DFT-PBE predicts that orthorhombic HfZrTi<sub>2</sub>O<sub>8</sub> (C222) (+2% biaxial strain in the (100) plane) has an energy relative to the unstrained cell of 5.996 meV/atom and a mean in-plane stress, positive in tension of 3.794 GPa.
DFT-PBE gives a sheet of HfTiS2Se2 (+1% uniaxial strain along a shortest lattice vector) a calculated smallest direct gap of 0.239 eV.
DFT-PBEsol gives a nanosheet of HfZrO<sub>3</sub>Te (+1% uniaxial strain along a shortest lattice vector) (remark: doubtful) an ionization energy of 5.17 eV.
DFT-PBE gives orthorhombic NbW (Cmme) (remark: without LO-TO splitting) a highest zone-center phonon frequency of 220 cm-1.